| Crystal | Symmetry | Case | Functional | Remark | Calculated band gap [eV] |
|---|---|---|---|---|---|
| Ni2Cu3 | C2/m, no. 12 | -2.4% biaxial strain in the (001) plane | LDA | - | 0.0 |
| VSnS4 | P2/m, no. 10 | on the lattice of VSnSe4 | HSE06 | - | 0.0 |
| CsAu3O2 | P-3m1, no. 164 | -1.5% biaxial strain in the (10-10) plane | vdW-DF-cx | doubtful: it relaxed to a cell whose proportions differ from the given one's by over 8% | 1.4 |
| Mo2SSe2Te | Pm | - | GW (G0W0 from PBE) | - | 1.0 |
| lithium metaarsenite | R-3m, no. 166 | - | GW (G0W0 from PBE) | - | 1.7 |
| GaAlBN3 | P3m1, no. 156 | - | HSE06@PBE | - | 1.6 |
| PbGeO4 | I41md, no. 109 | - | PBEsol | - | 0.0 |
| BaCaZr2O6 | P4/mmm | - | HSE06@PBE | - | 5.1 |